According to PBEsol+U, the (001) MoAl₂O₆ surface (P4₂/mnm) (12.9 Å thin film) (remark: doubtful: it includes the strain energy of another functional's geometry) has a surface energy γ of 1.53 J m⁻².

According to HISS, a sheet of Te2As2S (P-1) (2 layers) has a calculated band gap of 0.71 eV.